{"formula": "GdCu₄Au", "sg": "F4̄3m, No. 216", "xc": "DFT-r2SCAN", "ħω_p (intraband, unscreened) [eV]": 3.83, "lowest plasmon excitation energy [eV]": 10.35, "opaque-surface solar absorptance α_sol [%]": 40, "visible light transmittance of a 10 nm film [%]": 22, "mean imaginary part of the interband dielectric function from 800 to 2500 nm": 35}
{"formula": "Zr₂Rh₃Au", "sg": "P3̄m1, No. 164", "xc": "DFT-r2SCAN", "density of states at the Fermi level [per eV per atom]": 0.32}
{"formula": "MgV₄O₉", "sg": "P4/n, No. 85", "xc": "r2SCAN+U", "me* [m_e]": 13.00}
{"formula": "Y₅Te₆", "sg": "C2/m, No. 12", "xc": "r2SCAN+rVV10", "N(EF) including spin-orbit coupling [per eV per atom]": 0.44}